Computed values

Task: estimate the r²SCAN result for Mn substituting for Ni (11-fold site) in Ni2Ge in P63/mmc (1 in 24).
Answer: electronic DOS in a window of about ±0.4 eV centered on the Fermi energy 0.567 states/eV per atom, spin polarization ratio near the Fermi energy -1.27 %, net spin magnetization integrated over the cell 1.875 μB and maximum local spin moment 2.674 μB

Task: estimate the HSE06 result for tetragonal Ni6GeTe2(100) surface in #107 (7.4 Å thick film).
Answer: electronic DOS in a window of about ±0.2 eV centered on the Fermi energy 0.485 states/eV per atom

Q: What does PBEsol give for hafnium on the zirconium site (13-fold site) in tetragonal Zr3AgZn2 in #123 (on 1 of 12 sublattice sites) (remark: doubtful: the k-mesh, or the interpolation on it, may be too coarse)?
A: The cell parameter a is 3.122 Å and the cell parameter along the c axis is 11.23 Å.

Q: What does r2SCAN+D4 give for indium on the mercury site in orthorhombic AgHg2BS4 in #31 (on 1 of 8 sublattice sites)?
A: The calculated largest gap near EF is 0.961 eV and the calculated energy gap between occupied and unoccupied states is 0.000 eV.

Task: estimate the WC result for rhenium on the aluminum site in 211 MAX phase Ta2AlC (on 1 of 8 sublattice sites).
Answer: electronic DOS in a window of about ±0.4 eV centered on the Fermi energy 0.388 states/eV per atom

Q: What does r²SCAN give for orthorhombic TiNbMo4 in #65?
A: The electronic DOS in a window of about ±0.2 eV centered on the Fermi energy is 0.560 states/eV per atom.

Task: estimate the HSE06 result for a neutral C vacancy in KNiAu3C6N6 in P312 (34-atom cell, from the pure elements) (remark: doubtful: it includes the strain energy of another functional's geometry).
Answer: formation enthalpy 3.10 eV

Task: estimate the PBEsol result for cubic Mg2RuH6(111) surface in #225 (7.6 Å thick film).
Answer: conduction band minimum below the vacuum level 2.32 eV

Q: What does LDA give for phosphorus on the arsenic site in cubic VMn2As in #225 (on 1 of 8 sublattice sites)?
A: The electronic DOS in a window of about ±0.4 eV centered on the Fermi energy is 0.575 states/eV per atom.

Q: What does r²SCAN give for orthorhombic SrCaZnAs2 in #36?
A: The electron effective mass is 0.32 m₀.

Task: estimate the PBEsol result for tantalum on the titanium site (next to 12 Co and 4 Ti) in monoclinic Ti3NbCo8 in #8 (on 1 of 9 sublattice sites) (remark: doubtful: it relaxed to a cell whose proportions differ from the given one's by over 8%).
Answer: electronic DOS in a window of about ±0.4 eV centered on the Fermi energy 1.339 states/eV per atom

Q: What does r2SCAN+SOC give for orthorhombic BaRhIrSn2 in #22?
A: The electronic DOS in a window of about ±0.4 eV centered on the Fermi energy is 0.428 states/eV per atom.

Task: estimate the PBEsol result for Sc3Pd2In4 in P3.
Answer: electronic DOS in a window of about ±0.4 eV centered on the Fermi energy 0.433 states/eV per atom

Q: What does r²SCAN give for the (110) surface of NiB in I41/amd (5.2 Å film)?
A: The electronic DOS in a window of about ±0.2 eV centered on the Fermi energy is 0.421 states/eV per atom.

Task: estimate the PBEsol result for a neutral vacant nitrogen site (site 1 of 2) in beta-ditantalum nitride (cell size N_atoms = 27).
Answer: electronic DOS in a window of about ±0.4 eV centered on the Fermi energy 0.465 states/eV per atom

Q: What does PBEsol give for neutral antisite indium on the aluminum sublattice in orthorhombic In2AlP3 in #20 (24-atom supercell, elemental reference states)?
A: The formation enthalpy is 0.83 eV.

Task: estimate the HSE06 result for N substituting for O (next to 2 Nb and 1 V) in VNbO4 in P2/c (1 in 16).
Answer: calculated largest gap near EF 2.472 eV, calculated energy gap between occupied and unoccupied states 2.472 eV, net spin magnetization integrated over the cell 7 μB and maximum local spin moment 1.642 μB

Task: estimate the r²SCAN result for cubic YbTl3(111) surface in #221 (8.2 Å thick film).
Answer: average distance from each atom to its closest neighbor 3.322 Å, height difference between the highest and lowest nuclei in the film 5.720 Å and shortest interatomic distance 3.301 Å

Task: estimate the OFR2 result for orthorhombic IrW3O8 in #71 (remark: doubtful: it includes the strain energy of another functional's geometry).
Answer: mixing enthalpy with respect to P42/mnm IrO2 and P42/mnm WO2 15.51 meV atom⁻¹

Task: estimate the r²SCAN result for tetragonal ScMnPt2 in #123.
Answer: cell parameter a 4.119 Å and cell parameter along the c axis 3.742 Å

Task: estimate the r²SCAN result for tetragonal Zr4Ag(001) surface in #139 (10.6 Å thick film).
Answer: electronic DOS in a window of about ±0.2 eV centered on the Fermi energy 0.972 states/eV per atom

Task: estimate the r²SCAN result for orthorhombic ScFe2SiC in #63.
Answer: electronic DOS in a window of about ±0.4 eV centered on the Fermi energy 0.772 states/eV per atom, isotropic shear modulus μ (Hill approximation) 92.88 GPa, Young's modulus (Voigt–Reuss–Hill average) 241.6 GPa, Poisson's ratio (Voigt–Reuss–Hill average) 0.301, polycrystalline longitudinal elastic wave velocity vl 7.724 km/s and polycrystalline transverse sound velocity 4.124 km/s

Q: What does r²SCAN give for tetragonal Ba5Sr4(100) surface in #139 (21.5 Å thick film)?
A: The surface energy is 0.35 J m-2.

Q: What does PBEsol give for gallium on the germanium site in monoclinic Cu2CdGeSe2Te2 in #5 (on 1 of 4 sublattice sites)?
A: The ΔE_sub is -0.66 eV.

Q: What does BEEF-vdW give for a neutral vacant platinum site (12-fold site) in tetragonal ScPt5P in #123 (cell size N_atoms = 28)?
A: The electronic DOS in a window of about ±0.4 eV centered on the Fermi energy is 0.277 states/eV per atom.

Task: estimate the PBEsol result for orthorhombic Ni3Cu2Ga(100) surface in #65 (11.0 Å thick film).
Answer: surface energy 2.13 J m-2

Experimentally, undoped ZnO (phase not stated) has a band gap of 3.37 eV (bulk literature value).
Q: What does r²SCAN give for Pt substituting for Zn in rock-salt ZnO in Fm-3m (1 in 27)?
A: The calculated largest gap near EF is 0.605 eV and the calculated energy gap between occupied and unoccupied states is 0.605 eV.

Q: What does vdW-DF give for tetragonal Au5Cu4Ge in #123?
A: The calculated electronic band gap is 0.00 eV.

When undoped Ag2MnSnS4 (monoclinic) is measured, the band gap is 2.0 eV.
Q: What does revPBE0 give for lead on the tin site in tetragonal Ag2MnSnS4 in #82 (on 1 of 4 sublattice sites)?
A: The calculated largest gap near EF is 2.179 eV, the calculated energy gap between occupied and unoccupied states is 2.179 eV, the net spin magnetization integrated over the cell is 0.000 μB and the maximum local spin moment is 4.493 μB.

Task: estimate the LDA result for neutral antisite zirconium on the gold sublattice in orthorhombic ZrAuInSn in #47 (cell size N_atoms = 32).
Answer: electronic DOS in a window of about ±0.4 eV centered on the Fermi energy 0.484 states/eV per atom

Task: estimate the PBEsol result for the (11-20) surface of NiPt in P3m1 (8.0 Å film).
Answer: vacuum work function 5.09 eV

Task: estimate the vdW-DF3-opt2 result for tetragonal VMoNi12InGa in #107.
Answer: electronic DOS in a window of about ±0.4 eV centered on the Fermi energy 0.783 states/eV per atom